r2SCAN+rVV10 predicts that GeBi₂Se₄ in R-3m (P = 1 GPa) has a volumetric change of -2.430 %.
DFT-r2SCAN predicts that CaSc₂ZrO₆ in R3 (P = 5 GPa) has a volumetric change of -2.929 %.
DFT-r2SCAN predicts that GaAl₂N₃ in P6₃mc (P = 12 GPa) has a volumetric change of -5.082 %.
DFT-r2SCAN gives iron digermanide in I4/mcm (P = 6 GPa) a volumetric change of -5.150 %.
DFT-r2SCAN predicts that Hf₂ZnN in P6₃/mmc (P = 3 GPa) has a volumetric change of -1.868 %.
r2SCAN+D3(BJ) predicts that 3R-tantalum diselenide (P = 4 GPa) has a volumetric change of -7.154 %.
DFT-r2SCAN predicts that L10 iron platinum (P = 3 GPa) has a volumetric change of -1.307 %.
DFT-HSE06 gives YSc₂AlN₄ in R-3m (P = 3 GPa) a volumetric change of -1.376 %.
DFT-r2SCAN predicts that CdHg₃Te₄ in R3m (P = 1.5 GPa) has a volumetric change of -3.357 %.
DFT-r2SCAN predicts that AlHf₄N₄ in I4/m (P = 8 GPa) has a volumetric change of -3.390 %.
DFT-r2SCAN predicts that SrCa₂O₃ in P-3m1 (P = 3 GPa) has a volumetric change of -2.599 %.
DFT-r2SCAN predicts that YAu₂Ge₂ in I4/mmm (P = 3 GPa) has a volumetric change of -2.660 %.